DFT results

Sb2Se3 (Pnma), ultrathin sheet, 3 layers
functional: PBE+D3(BJ)
CBM depth below vacuum: 4.21 eV
experiment: Sb2Se3 (Pnma): electron affinity = 4.15 eV